Calculated properties

r2SCAN on HSE06 geometries run on rutile (titania), Ru_Ti, charge 0, S = 1, approximately D2h symmetry finished: total oxygen spin population = 0.53 electrons, total ruthenium spin population = 1.43 electrons, total titanium spin population = 0.04 electrons